Calculations on InGaPAs (Pmm2, no. 25) ((001) biaxial strain, ε = +0.75%) with LDA yield a strain energy per atom of 0.843 meV atom⁻¹ and a mean in-plane stress (negative in compression) of 0.771 GPa. With PBEsol, we obtain for TlGaSeTe (Fmmm, no. 69) (+1.6% uniaxial deformation along [100]) a strain energy per atom of 1.466 meV atom⁻¹ and a σ_uniaxial (tensile > 0) of 1.108 GPa. Calculations on In3GaTe4 (I422) (-2.4% uniaxial strain along [001], other dimensions held) with MACE-MPA-0 (machine-learned potential) yield a strain energy per atom of 3.520 meV atom⁻¹ and a σ_uniaxial (tensile > 0) of -1.478 GPa. Calculations on SrPbTi2O6 (P4/mmm, no. 123) ((001) biaxial strain, ε = +1%) with MACE-MPA-0 (machine-learned potential) yield a strain energy per atom of 2.427 meV atom⁻¹ and a mean in-plane stress (negative in compression) of 3.076 GPa. With PBE, we obtain for α-AlH3 ((10-10) in-plane biaxial strain of -2.25%, no out-of-plane cell relaxation) a strain energy per atom of 3.092 meV atom⁻¹ and a mean in-plane stress (negative in compression) of -2.687 GPa. Calculations on a free-standing 2D crystal of ordered W0.5Mo0.5O3 (under an in-plane biaxial strain of +1%) with PET-MAD-S 1.6 (machine-learned potential) yield a strain energy per atom of 3.032 meV atom⁻¹ and an average in-plane stress (tensile positive) of 2.764 N/m. Calculations on Ni8SiGe7 (Pm) (+2.4% biaxial strain in the (001) plane, other dimensions held) with SevenNet-0 (machine-learned potential) yield a strain energy per atom of 14.99 meV atom⁻¹ and a mean in-plane stress (negative in compression) of 7.075 GPa. With PET-MAD-S 1.6 (machine-learned potential), we obtain for Sc2InGaO6 (P-3m1, no. 164) ([11-20] axis strained by +3%, remaining dimensions unchanged) a strain energy per atom of 8.019 meV atom⁻¹ and a σ_uniaxial (tensile > 0) of 6.644 GPa. Calculations on Fe5Co2Ni3 (P2/m, no. 10) (+2% uniaxial deformation along [010]) with MEAM (force field) yield a strain energy per atom of 2.543 meV atom⁻¹ and a σ_uniaxial (tensile > 0) of 3.324 GPa. With PBE+D3(BJ), we obtain for TiSn3S5Se3 (P3m1) (+2.4% uniaxial strain along [1-100], other dimensions held) (remark: doubtful: the cells may differ in a second way, such as a distortion that only some of them made, so their differences needn't come from the stated change) a strain energy per atom of 4.239 meV atom⁻¹. With PBEsol, we obtain for CsAu3Se2 (P-3m1) (-1.5% biaxial strain in the (10-10) plane) a strain energy per atom of 0.630 meV atom⁻¹ and a mean in-plane stress (negative in compression) of -0.237 GPa. With PET-OMAD-S (machine-learned potential), we obtain for Hf2TiMoN4 (R3m, no. 160) ((11-20) biaxial strain, ε = +0.75%) a strain energy per atom of 1.393 meV atom⁻¹ and a mean in-plane stress (negative in compression) of 2.829 GPa.